AcBi (space group Fm-3m) (temperature: 300, mass of: Bi, mass: 74.9) was studied in Boltzmann equation in PET-OMat, on a structure that the potential relaxed and DFT didn't, with Bi's mass set to 74.9, where its κ_lat anisotropy (max/min) at 300 K from the phonon BTE using an ML potential, with mass substitution on one element equals 1.00, its average phonon linewidth-to-frequency ratio at 300 K from the Boltzmann transport equation using a machine-learned potential with the mass of one element altered equals 0.90 %, its coherence fraction κC/κL at 300 K (MLIP, BTE, one element's mass changed) equals 0.00 %, its Γ_4ph/Γ_total of heat-carrying modes (300 K, MLIP-based BTE, modified mass for one element) equals 19.0 % and its Λ50 at 300 K (phonon BTE, MLIP, mass of one element changed) equals 65.1 nm.